Computed values

With RPBE//rev-vdW-DF2, we obtain for acac adlayer/CoAl(110) (Al/Co termination) (1.6 nm² cell, acac: acetylacetonate) (remark: not checked against measurements; the program warned about an electronic state) a mean formation energy per adsorbate (0.6 per nm², against CH4(g), H2O(g) and H2(g)) of 6.17 eV and a mean formation energy per adsorbate (1.9 per nm², against CH4(g), H2O(g) and H2(g)) of 6.26 eV. Calculations on a neutral Al atom interacting with a neutral Fe atom in vacuum (lowest-energy state found, with respect to the isolated atoms) with scalar-relativistic CCSD(T) (remark: not checked against measurements; less sure, as one determinant describes the pair poorly) yield an interaction energy (1.1 Å apart) of 35.85 eV, an interaction energy (1.2 Å apart) of 22.97 eV, an interaction energy (1.3 Å apart) of 14.99 eV and an interaction energy (1.8 Å apart) of 1.289 eV. Calculations on one added water molecule (whole or as two hydroxyls) in amorphous In-Zn oxide (In:Zn = 1:5) (at a site beside a void where it rests at charge 0 as two hydroxyls, with O bonded to Zn at 1.98 Å, Zn at 2.01 Å, In at 2.25 Å, and O bonded to Zn at 1.98 Å, In at 2.24 Å) with HISS (remark: a learned potential made the glass; not checked against measurements, and a related check on crystals missed; one site in one model) yield an energy as two hydroxyls less that as the whole molecule of -0.91 eV. Calculations on SiClI* → SiCl* + I* on the Si-terminated CoSi<sub>2</sub>(111) surface with harmonic transition-state theory on r²SCAN+rVV10//rev-vdW-DF2 (remark: the same calculation in rev-vdW-DF2 missed its lab check on barriers; the saddle has no imaginary mode on a rigid slab) yield a log10 of the forward rate constant in s⁻¹ (200 °C) of 10.3, a log10 of the forward rate constant in s⁻¹ (300 °C) of 10.8, a log10 of the forward rate constant in s⁻¹ (400 °C) of 11.1 and a log10 of the backward rate constant in s⁻¹ (300 °C, per site at unit coverages) of 5.0. With scalar-relativistic r²SCAN, we obtain for a neutral Ag atom interacting with a neutral W atom in vacuum (lowest state identified, spin-unrestricted SCF) an expectation value of S² (1.5 Å apart) of 8.77, an expectation value of S² (1.6 Å apart) of 8.77, an expectation value of S² (1.8 Å apart) of 8.77, an expectation value of S² (2 Å apart) of 8.77, an expectation value of S² (2.2 Å apart) of 8.78 and an expectation value of S² (2.4 Å apart) of 8.81. Calculations on the reaction of [Co(H<sub>2</sub>O)<sub>6</sub>]²⁺ with C<sub>3</sub>H<sub>4</sub>N<sub>2</sub> in water to give [Co(C<sub>3</sub>H<sub>4</sub>N<sub>2</sub>)(H<sub>2</sub>O)<sub>5</sub>]²⁺ and H<sub>2</sub>O (ligand, in any protonation state: imidazole) with PBE0-D3(BJ)/SMD//B3LYP-D4 with 12 explicit outer waters (remark: the same calculation in ωB97M-V/SMD missed its lab check; the method's mean absolute error on like measurements is 2.2 log units) yield a log10 of the binding constant at 25 °C of 4.6. With HSE06 on r²SCAN+rVV10 geometries, we obtain for rock salt GaN with Y on 50% of the cation sites (stress-free, one quasi-random Ga24Y24N48 cell) (remark: this method missed its lab check) a calculated band gap (counting any defect levels) of 2.4 eV. With optB88-vdW//r²SCAN+rVV10, we obtain for the reaction C2H3O2* → CH3* + CO2 at a full inhibitor layer of acetic acid (bound by AcOH → C2H3O2* + ½ H2; 6.7 per nm²) on bare Cu(111) (1.48 nm² cell) (remark: r2SCAN+rVV10 missed its lab check on layers' densities and losses; a surface atom is also pulled from its site) an activation barrier of 2.33 eV.